Simulation summary

## Pb2Sm2O7 [Fd-3m, no. 227], temperature: 300
DFT (r2SCAN) results
lattice thermal conductivity in its best direction at 300 K by the Boltzmann equation in r2SCAN: 5.69 W/(m K)
mean lattice thermal conductivity with one isotope of each element at 300 K by the Boltzmann equation in r2SCAN: 5.72 W/(m K)
share of the heat-carrying phonons' scattering that is by four-phonon collisions at 300 K by the Boltzmann equation in r2SCAN: 7 %
free path beyond which half of the heat is carried at 300 K by the Boltzmann equation in r2SCAN: 67.3 nm
lattice thermal conductivity along a at 300 K by the Boltzmann equation in r2SCAN: 5.69 W/(m K)
lattice thermal conductivity along b at 300 K by the Boltzmann equation in r2SCAN: 5.69 W/(m K)

## weberite-type Sm3TaO7 [C2221, no. 20], temperature: 300
DFT (r2SCAN) results
lattice thermal conductivity in its best direction at 300 K by the Boltzmann equation in r2SCAN: 4.16 W/(m K)
mean lattice thermal conductivity with one isotope of each element at 300 K by the Boltzmann equation in r2SCAN: 3.03 W/(m K)
share of the heat-carrying phonons' scattering that is by four-phonon collisions at 300 K by the Boltzmann equation in r2SCAN: 16 %
free path beyond which half of the heat is carried at 300 K by the Boltzmann equation in r2SCAN: 34.4 nm

## Na2Pb2O5 [Cmcm], temperature: 300
DFT (r2SCAN) results
lattice thermal conductivity in its best direction at 300 K by the Boltzmann equation in r2SCAN: 6.83 W/(m K)
mean lattice thermal conductivity with one isotope of each element at 300 K by the Boltzmann equation in r2SCAN: 3.57 W/(m K)
share of the heat-carrying phonons' scattering that is by four-phonon collisions at 300 K by the Boltzmann equation in r2SCAN: 13 %
free path beyond which half of the heat is carried at 300 K by the Boltzmann equation in r2SCAN: 10.9 nm
lattice thermal conductivity along a at 300 K by the Boltzmann equation in r2SCAN: 6.83 W/(m K)
lattice thermal conductivity along b at 300 K by the Boltzmann equation in r2SCAN: 1.59 W/(m K)

## LiAlF4 [C2/c, no. 15], temperature: 300
DFT (r2SCAN) results
lattice thermal conductivity in its best direction at 300 K by the Boltzmann equation in r2SCAN: 9.10 W/(m K)
lattice thermal conductivity in r2SCAN at 300 K in the worst direction: 3.62 W/(m K)
ratio of the lattice thermal conductivity in r2SCAN at 300 K in the best direction to that in the worst: 2.5
mean lattice thermal conductivity with one isotope of each element at 300 K by the Boltzmann equation in r2SCAN: 6.37 W/(m K)
mean width of the phonons, as a share of their frequency, in r2SCAN at 300 K: 2.3 %
share of the lattice thermal conductivity that is tunnelling between modes at 300 K by the Boltzmann equation in r2SCAN: 10 %